Simulation summary

GGA-PBEsol run on rock-salt MgO supercell with 2 of its 16 Mg atoms replaced by Be, 1 SQS cell, (001) film, biax. strain -2%, sp. gr. P1, apc ≤ bpc (remark: not checked against measurements; includes local shifts around the defects) finished: average a-axis polar displacement of magnesium atoms = 0.020 Å, site-averaged Mg polar displacement δb = 0.007 Å, average c-axis polar displacement of magnesium atoms = 0.034 Å, ionic polarization calculated from formal charges = 18.6 μC/cm2